Simulation summary

formula & space group & system & theory & remark & result \\
\hline
Bi1 Hf1 Ti1 & Pnma, No. 62 & (001) slab, thickness t = 9.1 Å & r²SCAN+SOC & - & density of states within about 0.2 eV of the Fermi energy 0.938 states/eV per atom \\
La1 Sn1 & Cmcm, No. 63 & (001) slab, thickness t = 6.6 Å & PBEsol & - & density of states within about 0.2 eV of the Fermi energy 1.405 states/eV per atom \\
Co1 Si1 Ta4 & I422, No. 97 & (100) slab, thickness t = 6.1 Å & HISS+SOC & doubtful: it includes the strain energy of another functional's geometry & surface energy γ 3.54 J m⁻² \\
Ba2HfSe4 & I4/mmm & - & HSE06 & - & average volume per atom 31.2 Å³ per atom \\
CaRhZn & Pnma & (010) surface, 13.1 Å film & HSE06 & - & E$_{vac}$ − E$_F$ 3.39 eV \\
Fr1 Ga1 S2 & C2/c, No. 15 & (001) slab, thickness t = 8.2 Å & PBEsol & - & EA 2.77 eV \\
Ni3 Ti7 & P6$_3$mc, No. 186 & - & r2SCAN & - & density of states within about 0.4 eV of the Fermi energy 1.221 states/eV per atom \\
Y4SiAsS2 & P2/m & - & PBEsol & doubtful & density of states within about 0.4 eV of the Fermi energy 0.243 states/eV per atom \\